DFT results

At the r2SCAN+rVV10 level, FeAl4(PO4)5 (P-1, #2) shows a volume per atom of 13.8 A^3/atom. According to PBEsol+DMFT at 600 K, paramagnetic, thortveitite-type Mn2P2O7 (double counting: following, kelvin: 600) has an E_g (DMFT, paramagnetic) of 5.4 eV, a maximum single-axis long-lived local moment of the paramagnetic phase from DMFT of 4.9 μB and a largest DMFT instantaneous on-site magnetic moment (z component) of 4.89 μB. At the DFT-r2SCAN level, BiO2 (P2/c, #13) shows a formation energy from the elements of -1.07 eV atom⁻¹. According to DFT-r2SCAN, MnFeCoGe2 (Pmma, #51) has a crystal density of 7.55 g/cm3, a formation energy with respect to competing phases of 93 meV/atom, a cohesion energy of 4.15 eV atom⁻¹ and an electronic DOS g(E_F) of 0.54 per eV per atom.